Computed values

compound	symmetry	system	theory	remark	on-site force constant (stiffest axis, with all other atoms held) [eV/Å²]	on-site force constant (middle axis, with all other atoms held) [eV/Å²]	on-site force constant (softest axis, with all other atoms held) [eV/Å²]
rhombohedral LaAlO3	#167	N–Sr defect pair (N_O–Sr_La), charge +2, C1 symmetry, atom: the defect's N, with 2 O, 1 Al, 1 La and 1 Sr as neighbours	DFT (r2SCAN)	-	27.9	21.0	14.4
HfZrO4 (hafnium zirconium oxide)	#7	Al–N defect pair (Al_Hf–N_O), polar orthorhombic phase, Hf and Zr in alternate (001) planes, charge +3, at a 3-fold site of O, C1 symmetry, atom: the defect's N, with 2 O and 1 Al as neighbours	DFT (r2SCAN)	-	46.1	30.0	8.82
wurtzite AlN	#186	B–N defect pair (B_Al–N_i), charge +3, Cs symmetry, atom: the defect's N, with 2 N and 1 B as neighbours	DFT (r2SCAN)	the structure may be metastable in r2SCAN	65.5	46.4	22.1
monoclinic HfO2	#14	Ca–S defect pair (Ca_Hf–S_O), charge +2, at a 3-fold site of O, C1 symmetry, atom: the defect's S, with 2 O, 4 Hf and 1 Ca as neighbours	DFT (r2SCAN)	-	34.7	26.8	18.8
2H-MoS2	#194	F–O defect pair (F_S–O_S), 2H polytype, at the measured lattice, charge 0, Cs symmetry, atom: the defect's O, with 3 Mo and 1 F as neighbours	DFT (r2SCAN)	-	14.5	14.0	13.8
4H-SiC	-	vacancy–F defect pair (Va_Si–F_i), 4H polytype, charge -1, Cs symmetry, atom: the defect's F, with 1 C as neighbours	DFT (r2SCAN)	the ground state's spin is unsure	26.7	3.60	3.13
β-Ga2O3	C2/m	Li on Ga's site next to N on O's site, charge +3, at a 4-fold site of Ga and a 3-fold site of O, C1 symmetry, atom: the defect's N, with 2 O, 1 Ga and 1 Li as neighbours	DFT (r2SCAN)	-	64.0	53.0	6.01
zinc-blende AlAs	-	Be–vacancy defect pair (Be_Al–Va_As), charge +2, C3v symmetry, atom: the defect's Be, with 3 As as neighbours	DFT (r2SCAN)	-	9.55	9.54	3.11